At the DFT-PBE level, LaYSc2O6 (lanthanum yttrium scandium oxide) [R32, No. 155] shows a directional harmonic mean hole mass ⟨1/m_h*⟩⁻¹ of 0.809 m_e.
According to DFT-PBE, ordered Mg0.5Zn0.5Se [Cm, No. 8] has a directional harmonic mean hole mass ⟨1/m_h*⟩⁻¹ of 0.387 m_e.
At the DFT-PBE level, ordered Mg0.5Zn0.5Si0.5Ge0.5O3 [R3, No. 146] (biaxially strained by +3% in the (0001) plane) (remark: doubtful) shows a directional harmonic mean hole mass ⟨1/m_h*⟩⁻¹ of 3.129 m_e and a strain energy per atom of 24.20 meV per atom.
According to DFT-PBE, scandium niobate (ScNbO4) [Cmmm, No. 65] (+1.2% shear, axes [100] and [001]) has a directional harmonic mean hole mass ⟨1/m_h*⟩⁻¹ of 2.021 m_e.
At the DFT-PBEsol level, ordered Sr0.5Ba0.5TiO3 [P4/mmm, No. 123] (biaxially strained by -2% in the (001) plane) (remark: doubtful) shows a directional harmonic mean hole mass ⟨1/m_h*⟩⁻¹ of 1.152 m_e and a strain energy per atom of 12.13 meV per atom.
At the rVV10 level, BaSnO2 (barium tin oxide) [Cmc21, No. 36] shows a directional harmonic mean hole mass ⟨1/m_h*⟩⁻¹ of 0.594 m_e.
According to DFT (LDA), Cs2ScTlCl6 (cesium scandium thallium chloride) [Fm-3m, No. 225] (biaxially strained by +0.8% in the (001) plane) has a directional harmonic mean hole mass ⟨1/m_h*⟩⁻¹ of 0.602 m_e, a strain energy per atom of 0.854 meV per atom and an average in-plane normal stress (+ tensile, − compressive) of 0.539 GPa.
At the GLLB-SC level, mercury thiogallate (HgGa2S4) [Ama2, No. 40] shows a directional harmonic mean hole mass ⟨1/m_h*⟩⁻¹ of 0.546 m_e.